| Formula | Space group | Method | Flat-lens zone efficiency at λ = 532 nm [%] |
|---|---|---|---|
| rhombohedral zinc sulfide | R3m, no. 160 | Meep, on r2SCAN with the gap of HSE06 | 50.9 |
| Ag2GeTeS2 | Imm2 | Meep, on r2SCAN+rVV10 with the gap of HSE06 | 13.9 |